Computed values

| crystal | symmetry | system | functional | remark | result |
|---|---|---|---|---|---|
| low-density a-InGaZnO₄ (ρ = 5.24 g/cm³) | - | O atom (bonded to 1 In, 1 Ga and 1 Zn; 3.57 Å from the defect) at an O vacancy (charge 0; the missing O was bonded to 1 In and 2 Zn; nearest metals In at 1.7 Å, Zn at 1.7 Å, Zn at 2.9 Å, Ga at 3.1 Å and Ga at 3.3 Å) | DFT (r2SCAN) | such values missed their lab check; a learned potential made the glass | quadrupole coupling C_Q of ¹⁷O 3.23 MHz; field-gradient asymmetry η 0.77 |
| TiSi₂ | Fddd | (011) surface, outer planes as cut: Si2/Ti2/Si2/Si2 at depths of 0.0/1.0/1.9/3.0 Å, axes: 4.8 × 8.3 × 8.5 Å | r2SCAN+rVV10//rev-vdW-DF2 | not checked against measurements | surface energy 2.24 J/m2 |
| a vacancy of O at the 180° domain wall on (010) in polar orthorhombic (Pca21) ZrO2 | - | with the tetragonal pattern reversed and the polar layers in register, which is locally Pbca, charge +2, defect at (0.25, 0.25, 0.25) of the non-polar parent's cell, 4-fold O site, one defect per 54 Å² of wall, wall moving with oxygen crossing the cation plane | r2SCAN on r2SCAN+rVV10 geometries | not checked against measurements | barrier for the same area of wall without the defect 0.688 eV |
| Si(111) with one H atom bonded to every first-layer Si atom | - | reaction Si-H* + Hf(NEtMe)4 → Si-Hf(NEtMe)3* + HNEtMe (ligand exchange on a hydrogen-ended surface), surface supercell of 1.15 nm² | HSE06-D3(BJ)//r2SCAN+rVV10 with a ωB97M-V cluster correction | not checked against measurements | overall barrier (largest rise from any state to a later one, desorption included) 0.84 eV |
| hydroxylated monoclinic HfO2(-111), with 2.3 terminal OH and 2.3 bridging OH per nm² | - | Si atom (in C4H12NSi; bonded to N and 2 C, and to O of the surface) of the adsorbed product of the step O-H* + SiMe2(NMe2)2 → O-SiMe2(NMe2)* + HNMe2, coverage 0.76 per nm² | PBEsol ΔSCF on r2SCAN+rVV10 geometries | its lab check passed, but had no case like this; the product may have lower forms | core-level Si 2p3/2 binding energy (from the vacuum level of the adsorbate-free surface, calibrated to one measured line) 105.94 eV |
| electron-induced loss of a singly charged oxygen cation from gas-phase OsO₂F leaving neutral OsOF and 2 free electrons | - | - | B2GP-PLYP-D3(BJ)//ωB97X-D3(BJ) | not checked against measurements | thermochemical threshold energy at 0 K 19.92 eV |
| zinc-blende GeSi | F-43m | Mg on Ge's site, with the pure elements as reservoirs | hybrid DFT (HSE06) | not checked against measurements | formation energy with Fermi level in mid gap 2.58 eV; most stable charge with Fermi level in mid gap -1 e; formation energy with Fermi level at valence band top (charge 0) 2.67 eV; formation energy with Fermi level at valence band top (charge -1) 3.12 eV; formation energy with Fermi level at valence band top (charge -2) 3.78 eV |
| Co + Ta system (two neutral atoms in free space) | - | spin-polarized (unrestricted), lowest state found | scalar-relativistic r2SCAN | - | expectation value of S² (1.3 Å apart) 2.01; expectation value of S² (1.4 Å apart) 2.01; expectation value of S² (1.5 Å apart) 2.02; expectation value of S² (1.6 Å apart) 2.02; expectation value of S² (1.8 Å apart) 2.03; expectation value of S² (2 Å apart) 2.85 |
| EI fragmentation pathway MgBr + e⁻ → Mg⁺ + Br + 2e⁻ (gas phase) | - | - | CCSD(T)//ωB97X-D3(BJ) | not checked against measurements | thermochemical threshold energy at 0 K 10.21 eV |
| gaseous Ga(SMe)3 | - | name: tris(methanethiolato)gallium | ωB97M-V//ωB97X-D3(BJ) | - | change in the cation's energy on relaxing from the neutral's geometry -0.30 eV |
| sapphire (Al₂O₃) | - | interstitial potassium | r2SCAN with HSE06 band edges + a polaron self-interaction correction | a lower state may be missing | zero phonon line (hole capture at charge 0) 6.55 eV; relaxation energy (hole capture at charge 0) 1.49 eV; mean phonon energy (hole capture at charge 0) 72 meV; lower bound on the Huang Rhys factor (hole capture at charge 0) 20.8; classical barrier to nonradiative capture (hole capture at charge 0) 4.30 eV; emission width at 300 K (hole capture at charge 0) 0.82 eV |
| the reaction Al(iPr-amd)Cl* → AlCl* + iPr-amd* on Al/Co-terminated CoAl(110) | - | iPr-amd: N,N'-diisopropylacetamidinate | harmonic transition-state theory on r2SCAN+rVV10//rev-vdW-DF2 | the same calculation in rev-vdW-DF2 missed its lab check on barriers; the slab's lower magnetic state isn't used | log10 of the backward rate constant in s⁻¹ (300 °C, per site at unit coverages) 7.9 |
| VIr3 | Pm-3m | - | DFT (r2SCAN) | not checked against measurements | share of the projected density of states at the Fermi level (V s orbitals) 1 %; share of the projected density of states at the Fermi level (V p orbitals) 1 %; share of the projected density of states at the Fermi level (V d orbitals) 35 %; share of the projected density of states at the Fermi level (Ir s orbitals) 2 %; share of the projected density of states at the Fermi level (Ir p orbitals) 3 %; share of the projected density of states at the Fermi level (Ir d orbitals) 59 % |
| Cu(C₆H₅O₂)(OH)⁻ (aq) | - | linear, singlet, ligand bound by 1 phenolic O, protonated at phenolic O; ligand, in any protonation state: catecholate | ωB97M-V/SMD//B3LYP-D4 with no outer waters | - | intrinsic atomic orbital charge on Cu 0.67 e; intrinsic atomic orbital charge on the catecholate ligand -0.85 e; intrinsic atomic orbital charge on the hydroxide ligand -0.82 e; intrinsic atomic orbital charge on the most positive H 0.403 e |
| the gas-phase ligand exchange Ni(acac)2 + AlCl3 → Ni(acac)Cl + Al(acac)Cl2 | - | acac: acetylacetonate | PW6B95-D3(BJ)//ωB97X-D3(BJ) | not checked against measurements; a ground state's spin is unsure | reaction enthalpy at 298 K -111.0 kJ/mol |
| the gas-phase ligand exchange Ta(CH3)3Cl2 + BH3 → TaH(CH3)2Cl2 + BH2CH3 | - | - | ωB97M-V//ωB97X-D3(BJ) | not checked against measurements | reaction enthalpy at 298 K -19.6 kJ/mol; Gibbs energy of reaction at 100 °C and 1 bar -30.6 kJ/mol; Gibbs energy of reaction at 200 °C and 1 bar -33.8 kJ/mol; Gibbs energy of reaction at 300 °C and 1 bar -37.0 kJ/mol; Gibbs energy of reaction at 400 °C and 1 bar -40.2 kJ/mol |
| substitutional defect Se_Sn in an unsupported 1T-SnSe₂ sheet one monolayer thick | - | - | hybrid DFT (HSE06) | not checked against measurements | formation energy when neutral (from solid Se and α-Sn) 2.10 eV; formation energy when neutral (Sn-rich) 2.71 eV; formation energy when neutral (Se-rich) 0.88 eV |
| perovskite cell of 4 SrTiO₃ units with 1 of its titanium atoms replaced by hafnium | - | (111) epitaxial film at a biaxial misfit strain of +2%, P1 phase | DFT (PBEsol) | not checked against measurements; for one orientation of the dopants | lowest zone-center optical phonon (20-atom cell, no LO-TO splitting) 40 cm-1; highest zone-center optical phonon (20-atom cell, no LO-TO splitting) 803 cm-1 |
| diamond-cubic Ge | Fd-3m | H migration by the interstitial mechanism, path: the lowest for long-range travel, charge +1 | DFT (PBEsol) | the same calculation in r2SCAN missed its lab check | migration volume (positive if pressure raises the barrier) -5.4 Å³; slope of the migration barrier with tensile biaxial strain in the (001) plane (minimum over orientations) 13 meV/%; slope of the migration barrier with tensile biaxial strain in the (001) plane (maximum over orientations) 34 meV/%; slope of the migration barrier with tensile strain under uniaxial stress along [110] (minimum over orientations) 0 meV/%; slope of the migration barrier with tensile strain under uniaxial stress along [110] (maximum over orientations) 16 meV/% |
| wurtzite GaN | P63mc | vacancy on N's site, charge +1, no free-carrier scattering, 1e20 defects/cm³, 300 K, relaxation-time approximation | HSE06 (partly with r2SCAN force constants) + T-matrix and Boltzmann transport | the same calculation in r2SCAN missed its lab check on dopants that give free carriers; the defect's scattering is probably a little low; a lower structure may have been missed; this charge state may not be the stable one | phonon frequency (below which 50% of the heat is carried) 1.7 THz; phonon mean free path (below which 50% of the heat is carried) 1100 nm |
| H₃O⁺-promoted hydrolysis of the Si–O bond in the Hf silicate model cluster Si(OH)₃-OHf(OH)₃ in water | - | microsolvated by 3 extra waters, 1 mol/L etchant, associative route | r2SCAN-D4/SMD//B3LYP-D4 | this method missed its lab check; the change with temperature is unreliable; the metal has fewer neighbors than in many solids, so may react far more easily than its film; the metal may hold too few waters; forms with a further bridge, which can be much lower, were left out | log10 of the Eyring rate per bond in s⁻¹ (80 °C, 1 mol/L of etchant) 2.0; log10 of the Eyring rate per bond in s⁻¹ (160 °C, 1 mol/L of etchant) 3.8 |
| neutral complex [Zr(C₄H₃O₆)(OH)(H₂O)₄] in water | - | dodecahedral, singlet, ligand bound by 1 alcohol O and 2 carboxyl O, protonated at alcohol O; ligand, in any protonation state: L-tartrate | B3LYP-D4/C-PCM with 12 explicit outer waters | - | mean bond length from Zr to the ligand's alcohol O 2.070 Å; mean bond length from Zr to the ligand's carboxyl O 2.239 Å; mean bond length from Zr to hydroxide 2.105 Å; mean bond length from Zr to water 2.310 Å; number of hydrogen bonds donated to the outer waters 7; number of hydrogen bonds accepted from the outer waters 7 |
| reaction Ru(C₂H₄)(CO)(g) + e⁻ → Ru(C₂H₄)⁻(g) + CO(g) | - | - | r2SCAN-D4//ωB97X-D3(BJ) | not checked against measurements; a ground state's spin is unsure | thermochemical threshold energy at 0 K 1.75 eV |
| ion-pair production in the gas phase (e + CH₂FCN → CH₂CN⁺ + F⁻ + e) | - | parent molecule: fluoroacetonitrile | CCSD(T)//ωB97X-D3(BJ) | not checked against measurements | thermochemical threshold energy at 0 K 11.09 eV |
| MgO | - | magnesium-site sodium, energetically preferred configuration in each charge state | hybrid DFT (HSE06) | not checked against measurements | isotropic principal value of the elastic dipole (positive if it expands the crystal) (charge -1, Fermi level at the valence band top) 5.8 eV |
| substitutional defect Cr_Hf in an unsupported 1T-HfS₂ sheet one monolayer thick | - | - | hybrid DFT (HSE06) | depends on the cell's size; a hybrid suits the metal reservoir poorly; a lower bound, as the guest's own compounds aren't counted; not checked against measurements | formation energy when neutral (Hf-rich, with Cr from bcc Cr) 3.97 eV; formation energy when neutral (S-rich, with Cr from bcc Cr) -1.34 eV |
| Rh(111) with adsorbed Rh(CH₂CHCH₂) | - | - | RPBE//rev-vdW-DF2 | the same calculation in rev-vdW-DF2 missed its lab check | formation energy (against Rh(s), CH4(g) and H2(g)) 3.74 eV |
| Mo + Hg system (two neutral atoms in free space) | - | lowest-lying state found, measured from the free-atom dissociation limit | scalar-relativistic r2SCAN | not checked against measurements | interaction energy (0.4 Å apart) 7688.8 eV; interaction energy (0.45 Å apart) 5361.8 eV; interaction energy (0.5 Å apart) 3823.6 eV; interaction energy (0.6 Å apart) 2098.1 eV; interaction energy (0.7 Å apart) 1223.6 eV; interaction energy (0.8 Å apart) 726.7 eV |
| Nb | Im-3m | interstitial N, most stable site, N next to 6 Nb, N taken from N2 gas | DFT (r2SCAN) | this method missed its lab check on heats of solution | solution energy (without zero-point energy) -2.85 eV; solution energy (with zero-point energy) -2.83 eV |
| Ru | P6₃/mmc | B_i at the I2 fault lying in the (0001) plane | PBEsol on r2SCAN geometries | not checked against measurements | segregation energy (on the lowest site in the fault, negative if bound) -1.560 eV |
| ordered In₀.₇₅Al₀.₂₅As | P4̄3m | interstitial boron, alloy with ordered site occupancies | HSE06 + a hydrogenic model with r2SCAN's band mass | a lower state may be missing; spin-orbit coupling matters here, and is left out; this method missed its lab check | transition level above valence band (+1/0) 1.04 eV; transition level below conduction band (+1/0) 0.00 eV |
| [Zn(C₂H₄NO₂)(H₂O)₄]⁺(aq) = [Zn(C₂H₄NO₂)(OH)(H₂O)₃](aq) + H⁺(aq) | - | ligand, in any protonation state: glycinate | LC-ωPBE-D3(BJ)/SMD//B3LYP-D4 with no outer waters and a literature proton hydration energy | the same calculation in ωB97M-V/SMD missed its lab check; the method's mean absolute error on like measurements is 4.1 log units | pKa at 25 °C 12.0 |